1. tetragonal Zn₅SeS₄ in I4̄: HSE06 net magnetic moment μ 0.0 Bohr magnetons per atom
2. hexagonal CaTa₄O₁₁ in P6₃22: r²SCAN net magnetic moment μ 0.0 Bohr magnetons per atom
3. cubic TcNi₇ in Fm3̄m: r²SCAN net magnetic moment μ 0.8 Bohr magnetons per atom
4. SrIr2O6 in P-31m: r²SCAN (remark: the magnetic order is undecided) net magnetic moment μ 0.0 Bohr magnetons per atom